Computed values

Q: What does PBEsol + Kubo-Greenwood give for Co lattice sites left vacant at random in cubic CoSi2 (Fm-3m, No. 225) (concentration 9% on the cobalt sublattice, 2.9 per 100 sites overall, frozen ions, orientationally averaged) (remark: not checked against measurements)?
A: The residual electrical resistivity is 25.5 μΩ·cm and the specific residual resistivity of the defects ρ_0/c is 8.8 μΩ cm per % of sites.

Q: What does LDA + Kubo-Greenwood on PBEsol geometries give for N atoms dispersed at random in the lattice interstices of tetragonal CuAl2 (I4/mcm, No. 140) (concentration of 11.9 per 100 host sites, no thermal vibrations, isotropic average) (remark: not checked against measurements; a cell changed shape, which a film might not allow)?
A: The residual electrical resistivity is 80.0 μΩ·cm and the specific residual resistivity of the defects ρ_0/c is 6.7 μΩ cm per % of sites.

Q: What does r2SCAN + Kubo-Greenwood on PBEsol geometries give for Hf lattice sites left vacant at random in orthorhombic HfSi (Pnma, No. 62) (concentration 12% on the hafnium sublattice, 6.2 per 100 sites overall, frozen ions, orientationally averaged) (remark: not checked against measurements; spin-orbit coupling, which is left out, would probably raise it)?
A: The residual electrical resistivity is 184 μΩ·cm and the specific residual resistivity of the defects ρ_0/c is 29 μΩ cm per % of sites.

Q: What does LDA + Kubo-Greenwood on PBEsol geometries give for the amorphous phase of Re2Al (melt-quench model, fixed atomic positions) (remark: the same calculation in r2SCAN missed its lab check on glasses; not fully relaxed; a learned potential made the glass)?
A: The residual electrical resistivity is 158 μΩ·cm.

Q: What does r2SCAN + Kubo-Greenwood on PBEsol geometries give for random substitution of tantalum by molybdenum in trigonal Ta2N (P-3m1, No. 164) (concentration 5% on the tantalum sublattice, 3.0 per 100 sites overall, frozen ions, orientationally averaged) (remark: not checked against measurements; the extrapolation to zero broadening is over 20% unsure)?
A: The residual electrical resistivity is 15.2 μΩ·cm and the specific residual resistivity of the defects ρ_0/c is 5.0 μΩ cm per % of sites.

Q: What does PBEsol + Kubo-Greenwood give for random substitution of tantalum by phosphorus in cubic Ta (Im-3m, No. 229) (concentration of 6.0 per 100 host sites, no thermal vibrations, isotropic average) (remark: not checked against measurements)?
A: The residual electrical resistivity is 43.0 μΩ·cm and the specific residual resistivity of the defects ρ_0/c is 7.2 μΩ cm per % of sites.

Q: What does LDA + Kubo-Greenwood on PBEsol geometries give for Nb lattice sites left vacant at random in tetragonal Al3Nb (I4/mmm, No. 139) (12.0 point defects per 100 sites of the D0₂₂ lattice, corresponding to 48% of the niobium sites, atomic motion neglected, mean over crystal directions) (remark: not checked against measurements; unreliable and perhaps mostly an artifact, as the method gives even the perfect crystal a sizable resistivity; the host has few or slow carriers, so it may be off severalfold; a cell changed shape, which a film might not allow)?
A: The residual electrical resistivity is 171 μΩ·cm and the specific residual resistivity of the defects ρ_0/c is 14 μΩ cm per % of sites.

Q: What does LDA + Kubo-Greenwood on PBEsol geometries give for random substitution of molybdenum by aluminum in cubic Mo (Im-3m, No. 229) (concentration of 12.0 per 100 host sites, no thermal vibrations, isotropic average) (remark: not checked against measurements)?
A: The residual electrical resistivity is 77.3 μΩ·cm and the specific residual resistivity of the defects ρ_0/c is 6.4 μΩ cm per % of sites.